Calculated properties

unsupported 5-cation-layer (111) slab cleaved from ferroelectric o-Hf0.5Zr0.5O2 (Pca21), polar axis along [001], Hf and Zr ordered in alternate layers, 1×2 supercell, OH⁻ and H⁺ adsorbed on the positive and negative faces respectively, 3 of each per 91 Å² by one-shot HSE06 on r²SCAN+rVV10 orbitals and geometries (remark: not checked against measurements) => energy of the crystal that it was cut from relative to the bulk monoclinic (P21/c) phase 66.1 meV per cation
vacuum-separated ZrO2 (211) slab containing 2 cation planes and constructed from the antipolar orthorhombic structure (space group Pbca), bare slab, Miller indices for a 10.1 × 5.3 × 5.1 Å cell by PBEsol on r²SCAN+rVV10 geometries (remark: not checked against measurements) => energy of the crystal that it was cut from relative to the bulk monoclinic (P21/c) phase 41.0 meV per cation
unsupported 8-cation-layer (101) slab cleaved from ferroelectric o-HfO2 (Pca21), P ∥ c, 1 HCl(ads) per face, 36 Å² cell by one-shot HSE06 on r²SCAN+rVV10 orbitals and geometries (remark: not checked against measurements) => energy of the crystal that it was cut from relative to the bulk monoclinic (P21/c) phase 71.9 meV per cation